Calculated properties

Q: What does r2SCAN0 give for BiCuSeO (space group P4/nmm) (-0.75% (001) biaxial strain)?
A: The calculated VBM–CBM gap is 2.21 eV.
As measured, unstrained BiCuSeO (ZrCuSiAs type, P4/nmm) has a band gap of 0.8 eV.

Task: estimate the HSE06 hybrid DFT result for Be₃HgS₄ (space group Cmmm).
Answer: ΔH_f -0.29 eV/atom

Task: estimate the HISS result for ordered BaPdSi₀.₅Ge₂.₅ (space group Amm2) (+3.6% [010]/[100] shear strain).
Answer: calculated VBM–CBM gap 0.00 eV

Task: estimate the DD-r2SCANH result for BeCd4SSe4 (space group R3m).
Answer: calculated minimum vertical band gap 2.196 eV

Q: What does Stillinger-Weber (force field) give for ordered Cd₀.₃₇₅Hg₀.₂₅Zn₀.₃₇₅S (space group P3m1) (-2% (0001) biaxial strain) (remark: without LO-TO splitting)?
A: The highest phonon wavenumber at q = 0 (without LO–TO splitting) is 456 cm-1.

Task: estimate the DFT-LDA result for Rb₂MnCl₄ (space group I4/mmm) (remark: doubtful: it includes the strain energy of another functional's geometry).
Answer: ΔH_f -1.67 eV/atom

Q: What does r2SCAN meta-GGA give for AuCu (space group R3̄m)?
A: The crystallographic density D_x is 14.53 g cm⁻³, the mean nearest-neighbour (NN) spacing is 2.675 Å, the a is 2.856 Å, the c is 12.64 Å and the mean bond length between the Cu site and its 12 nearest neighbours is 2.766 Å.
Measurements on AuCu (tetra-auricupride, P4/mmm) find a density of 15.03 g/cm³.

Q: What does r2SCAN meta-GGA give for HfTaAl2 (space group Cmmm) (remark: without LO-TO splitting)?
A: The highest phonon wavenumber at q = 0 (without LO–TO splitting) is 329 cm-1.

Task: estimate the PET-OMat-S (machine-learned potential) result for In5P2As3 (space group I-4m2).
Answer: ΔH_f -0.23 eV/atom

Q: What does MS2 give for Cu₃Ni₃Sn₂ (space group Fmmm) (remark: doubtful: it includes the strain energy of another functional's geometry)?
A: The ΔH_f is -0.11 eV/atom.

Task: estimate the GGA-PBEsol result for CaScP (space group P4/nmm).
Answer: electronic DOS in a window of about ±0.2 eV centered on the Fermi energy 1.020 states/eV per atom, Voigt–Reuss–Hill shear modulus 43.21 GPa, Young's modulus E in the Hill approximation 105.5 GPa, elastic stiffness constant C11 118.2 GPa, elastic stiffness constant C12 30.80 GPa and elastic stiffness constant C13 39.42 GPa

Task: estimate the PET-MAD-S 1.6 (machine-learned potential) result for ZnSiAs₂ (space group R3m) (-1% (112̄0) biaxial strain).
Answer: cell volume per atom 21.5 Å³ per atom

Task: estimate the HSE06 hybrid DFT result for BaPt₂Zn₂ (space group I4/mmm) (under 1 GPa pressure).
Answer: cell volume per atom 21.0 Å³ per atom

Task: estimate the mBJ result for BeZn3STe3 (space group R3m).
Answer: calculated VBM–CBM gap 2.15 eV

Task: estimate the GGA-PBEsol result for Al₃P₂As (space group Imm2) (+0.8% (001) biaxial strain).
Answer: lowest optical phonon frequency at Γ (imaginary shown as negative) 107.4 cm-1, Tr(κ_L)/3 at 300 K 40.27 W/m·K and mean κ_lat of the monoisotopic crystal at T = 300 K 40.27 W/m·K

Task: estimate the DFT-LDA result for Ru2Co2Ni (space group P2/m).
Answer: net magnetic moment μ 0.70 μB/atom